Computed values

Task: estimate the r²SCAN+U result for FeNiCuF6 [P4_2nm].
Answer: nearest neighbours (Cu–F) 1.95 Å, nearest neighbours (Ni–F) 1.96 Å and nearest neighbours (Fe–F) 1.98 Å

Q: What does DFT (r2SCAN) give for Al8PtSc2 [P4/mmm]?
A: The mean interband ε2 from 800 to 2500 nm is 24.